First-principles data

| Crystal | Method | Result |
|---|---|---|
| GaS on Bi2Te2S | r²SCAN+rVV10 with HSE06 band edges | electron barrier from the lower sheet into the upper 1.38 eV |
| CuPd (110)/quartz-type SiO2 (0001) | r²SCAN+rVV10 | spacing 2.88 Å |
| hexagonal CdSe (0001)A/hexagonal MoS2 (0001) interface, fit 2 | r²SCAN+rVV10 | work of separation 0.190 J/m²; shortest distance across 3.12 Å; interface dipole -0.259 eV |
| SrMg2As2 (10-11)/BaS3 (101), fit 2 | r²SCAN+rVV10 with HSE06 band edges | valence offset (film less substrate) 1.06 eV; conduction offset (film less substrate) 0.462 eV |